{"compound": "single Ta atom adsorbed at the B step edge (triangular microfacet) of Pt(111)", "method": "DFT (PBEsol)", "remark": "the same calculation in r2SCAN+rVV10 missed its lab check on metal adatoms; one such structure, met by chance", "ΔE_ads relative to the free atom, after incorporation into or rearrangement of the surface [eV]": -10.719}
{"compound": "isolated Zr atom on Ru(0001) precovered with 1 ML of fcc-site H", "method": "r²SCAN+rVV10", "remark": "this method missed its lab check on metal adatoms; one such structure, met by chance", "ΔE_ads relative to the free atom, after incorporation into or rearrangement of the surface [eV]": -6.030}